First-principles data

Li4MgReO6 in C2 was studied in DFT (r2SCAN), where its energy offset ΔE to the next same-spin valence band equals 2.28 eV.

Within r²SCAN+U, the francium lithium cerium chloride Fr₂LiCeCl₆ in Fm-3m is found to have an energy offset ΔE to the next same-spin valence band of 2.06 eV and a separation of the valence-band edges of the two spin channels of 2.08 eV.

Within DFT (r2SCAN), the strontium calcium neptunium nitride Sr₃CaNp₂N₆ in C2/m is found to have an energy offset ΔE to the next same-spin valence band of 0.00 eV.

V₄O₇F₅ in P1 was studied in r²SCAN+U, where its energy offset ΔE to the next same-spin valence band equals 1.10 eV.

Within r²SCAN+U, the manganese niobium fluoride MnNbF₆ in P-1 is found to have an energy offset ΔE to the next same-spin valence band of 2.28 eV.

the silver copper platinum oxide Ag₂CuPt₂O₆ in C2/m was studied in DFT (r2SCAN), where its energy offset ΔE to the next same-spin valence band equals 0.39 eV.

Within DFT (r2SCAN), GdHO in F-43m is found to have an energy offset ΔE to the next same-spin valence band of 0.00 eV.

Within r²SCAN+U, the bismuth iron scandium oxide BiFeSc₂O₆ in R3 is found to have an energy offset ΔE to the next same-spin valence band of 0.11 eV.